1. tetragonal Pt5Ni4 in I4/mmm, tetragonal, (110) slab, 17.0 Å film: r2SCAN WF 5.3 eV
2. VPdTe4, Fe substituting for V in a sheet, 1 in 6: PBEsol (remark: doubtful) WF 4.5 eV
3. Ti2NbCo, slab model of the (110) surface, about 8 Å thick (on the ordered crystal's own axes): BEEF-vdW WF 4.3 eV
4. trigonal PtCoGe in P3m1, trigonal, (11-20) slab, 4.0 Å film: BEEF-vdW WF 4.9 eV
5. tetragonal TiNi2Cu in P4/mmm, tetragonal, (110) slab, 8.6 Å film: PBEsol WF 4.6 eV
6. TaW2Mo in Fm-3m, (110) surface, 4.5 Å film: r2SCAN WF 4.5 eV
7. tetragonal Mo4Cr in I4/m, tetragonal, (110) slab, 14.6 Å film: PBEsol WF 4.1 eV
8. tetragonal Ca5Zn4Ge in P4/mmm, tetragonal, (110) slab, 10.1 Å film: HSEsol WF 3.2 eV
9. monoclinic SrPt2InSb in P2_1/m, monoclinic, (010) slab, 4.5 Å film: r²SCAN+SOC WF 3.2 eV
10. rhombohedral MnIr2Al4 in R-3m, rhombohedral, (0001) slab, 6.7 Å film: r2SCAN (remark: doubtful) WF 4.2 eV
11. VInF3 in C2/m, (010) surface, 8.0 Å film: r2SCAN (remark: doubtful) WF 3.9 eV
12. Pd5CuGa6 in Cmmm, (010) surface, 6.5 Å film: HSE06 WF 4.7 eV
13. rhombohedral Cu2MoCl6 in R-3, rhombohedral, nanosheet, 1 layer: LDA WF 5.9 eV
14. In2Se in Cmcm, (001) surface, 12.0 Å film: SOGGA WF 4.1 eV
15. La2Ni3Si2 in C2/m, (001) surface, 17.8 Å film: WC WF 3.0 eV
16. Ti7Nb3, slab model of the (100) surface, about 13 Å thick (on the ordered crystal's own axes), with Zr for the outermost Ti: r2SCAN WF 3.4 eV